Computed values

crystal  case  functional  remark  NQCC C_Q for Ga-71 [MHz]
low-density amorphous InGaZnO<sub>4</sub> (5.24 g/cm³)  Ga atom (bonded to 4 O at 1.80 to 1.91 Å), defect-free quenched configuration #6  HSE06 on r2SCAN geometries  such values missed their lab check; a learned potential made the glass  -20.3